Simulation summary

In3Ga2P2As3 (R3m) | r²SCAN | a 4.136 Å | cell length c 50.84 Å | ρ<sub>calc</sub> 5.098 g/cm³ | average distance from each atom to its closest neighbor 2.488 Å